Computed values

Compound  Theory  Remark  Energy required to form an Au vacancy [eV]  Au self-interstitial formation energy [eV]
Au grain-boundary self-diffusion along the Σ9(221)[1-10] symmetric tilt boundary of fcc Au  RPBE  the same calculation in r2SCAN missed its lab check  0.23  0.70